Calculated properties

With HSE06, we obtain for monoclinic Y₃LaCa₄Te₇S [C2/m] (pair in the middle configuration) a mean density of states in a window of roughly ±0.4 eV centred on EF of 0.369 states/eV per atom.
Calculations on Bi on the vanadium site (Bi_{V}) in trigonal V₂HfSr₃O₉ [P3̄m1] (1 out of 4) with r2SCAN yield a mean density of states in a window of roughly ±0.4 eV centred on EF of 0.110 states/eV per atom, a near-EF spin polarization of 94.84 %, a total spin moment per cell of 2 μ_B and a largest on-site spin moment of 0.891 μ_B.
With N12, we obtain for a neutral O interstitial in Sc6Ag5Cu [Immm] (24-atom cell) a mean density of states in a window of roughly ±0.4 eV centred on EF of 0.903 states/eV per atom.
Calculations on Cr on the Nb site (Cr_{Nb}) in hexagonal ordered Ta₀.₅Nb₀.₅C [P6̄m2] (1 out of 8) with r2SCAN yield a mean density of states in a window of roughly ±0.4 eV centred on EF of 0.391 states/eV per atom, a near-EF spin polarization of 9.01 % and a largest on-site spin moment of 2.356 μ_B.
Calculations on Ta on the Sc site (Ta_{Sc}) in orthorhombic In₃Zr₂Sc [Cmmm] (1 out of 6) with PBEsol yield a mean density of states in a window of roughly ±0.4 eV centred on EF of 0.747 states/eV per atom.
Calculations on Mo substituting for Hf in Hf3N [P6322] (1 in 18) with PBEsol yield a mean density of states in a window of roughly ±0.4 eV centred on EF of 0.593 states/eV per atom.
Calculations on S on the P site (S_{P}) in trigonal Rh₉La₃P₂ [P3̄m1] (1 out of 4) with OFR2 yield a mean density of states in a window of roughly ±0.4 eV centred on EF of 0.594 states/eV per atom.
Calculations on cubic Hf₄BN₃ [Pm3̄m] with r²SCAN+SOC yield a mean density of states in a window of roughly ±0.4 eV centred on EF of 0.260 states/eV per atom.
With HSE06, we obtain for cubic Ti₄As₃ [I4̄3d] a mean density of states in a window of roughly ±0.4 eV centred on EF of 0.594 states/eV per atom.
Calculations on Au substituting for Pt in fluorite-type PtSn2 [Fm-3m] (1 in 8) with WC yield a mean density of states in a window of roughly ±0.4 eV centred on EF of 0.402 states/eV per atom.
Calculations on Al on the Ge site (Al_{Ge}) in hexagonal Co₃SrGe₂ [P6/mmm] (1 out of 12) with r²SCAN-L yield a mean density of states in a window of roughly ±0.4 eV centred on EF of 0.909 states/eV per atom.
Calculations on Cd on the In site (Cd_{In}) in rhombohedral BiInO₂ [R3̄m] (1 out of 7) with optB88-vdW yield a mean density of states in a window of roughly ±0.4 eV centred on EF of 0.140 states/eV per atom.
With LAK, we obtain for trigonal Ag₃Pd₂Pt [P3̄m1] a mean density of states in a window of roughly ±0.4 eV centred on EF of 0.582 states/eV per atom.
Calculations on Pd on the Rh site (Pd_{Rh}) (next to 2 Cu, 6 Mg and 6 Rh) in monoclinic CuRh₆Mg₅ [C2/m] (1 out of 12) with HSE06 yield a mean density of states in a window of roughly ±0.4 eV centred on EF of 0.450 states/eV per atom.
Calculations on delta-WN [P-6m2] with r²SCAN+rVV10 yield a mean density of states in a window of roughly ±0.4 eV centred on EF of 0.500 states/eV per atom.
With r2SCAN, we obtain for Be on the Mn site (Be_{Mn}) in cubic AlMn [Pm3̄m] (12.5% Be-doped) a mean density of states in a window of roughly ±0.4 eV centred on EF of 0.503 states/eV per atom, a near-EF spin polarization of -49.63 %, a total spin moment per cell of 22.42 μ_B and a largest on-site spin moment of 3.372 μ_B.
Calculations on the neutral Cu vacancy (V_{Cu}) (site 3 of 3) in trigonal ZnCu₂Sc₃ [P3̄m1] (36-atom simulation cell) with r2SCAN yield a mean density of states in a window of roughly ±0.4 eV centred on EF of 0.770 states/eV per atom.
With HSE06, we obtain for orthorhombic PtCoW [Imm2] a mean density of states in a window of roughly ±0.4 eV centred on EF of 0.495 states/eV per atom.
With rev-vdW-DF2, we obtain for the neutral W vacancy (V_{W}) (site 3 of 3) in monoclinic W₃NbSSe₇ [Pm] (24-atom simulation cell) a mean density of states in a window of roughly ±0.4 eV centred on EF of 0.444 states/eV per atom.
Calculations on a neutral Pt vacancy (site 4 of 4) in Nb2Pt9Au [P4/mmm] (24-atom cell) with r2SCAN yield a mean density of states in a window of roughly ±0.4 eV centred on EF of 0.474 states/eV per atom.
Calculations on YbPdBi [F-43m] with MS-PBEl yield a mean density of states in a window of roughly ±0.4 eV centred on EF of 0.683 states/eV per atom.
Calculations on In on the Al site (In_{Al}) in tetragonal AlFe₄Si₃ [P4/mmm] (1 out of 4) with HSE06 yield a mean density of states in a window of roughly ±0.4 eV centred on EF of 0.149 states/eV per atom.
Calculations on La on the Hf site (La_{Hf}) (site 1 of 2) in triclinic TaHf₄Se₁₀ [P1̄] (1 out of 8) with rVV10 yield a mean density of states in a window of roughly ±0.4 eV centred on EF of 0.257 states/eV per atom.
With PBEsol, we obtain for Ga substituting for Pd in Pd3In7 [Im-3m] (1 in 12) a mean density of states in a window of roughly ±0.4 eV centred on EF of 0.239 states/eV per atom.
With BEEF-vdW, we obtain for Ga on the Al site (Ga_{Al}) (site 1 of 3) in tetragonal Al₄Pt₃IrY₂ [P4̄m2] (1 out of 16) a mean density of states in a window of roughly ±0.4 eV centred on EF of 0.551 states/eV per atom.
With LDA, we obtain for the neutral Ir vacancy (V_{Ir}) (next to 8 Al and 2 Pt) in tetragonal Al₈CuPtIr₂ [P422] (24-atom simulation cell) a mean density of states in a window of roughly ±0.4 eV centred on EF of 0.407 states/eV per atom.
Calculations on P on the C site (P_{C}) in tetragonal AuIrSr₂C [P4/mmm] (1 out of 6) with OFR2 yield a mean density of states in a window of roughly ±0.4 eV centred on EF of 0.352 states/eV per atom.
With PBEsol, we obtain for Co substituting for Cu (next to 8 Al and 3 Ni) in Ni2Cu4Al9 [P-3m1] (1 in 12) a mean density of states in a window of roughly ±0.4 eV centred on EF of 0.214 states/eV per atom.
With r²SCAN+SOC, we obtain for Ni on the Sn site (Ni_{Sn}) in cubic Sn₂Ir [Fm3̄m] (1 out of 16) a mean density of states in a window of roughly ±0.4 eV centred on EF of 0.478 states/eV per atom.
With PBEsol, we obtain for triclinic BiSnIn₃ [P1̄] a mean density of states in a window of roughly ±0.4 eV centred on EF of 0.469 states/eV per atom.
Calculations on ScNiZn4 [Pmma] with optB88-vdW yield a mean density of states in a window of roughly ±0.4 eV centred on EF of 0.501 states/eV per atom.
Calculations on a neutral Mg antisite on the La site (Mg_{La}) in hexagonal LaMg₆Ca [P6̄m2] (48-atom simulation cell) with r²SCAN+SOC yield a mean density of states in a window of roughly ±0.4 eV centred on EF of 0.659 states/eV per atom.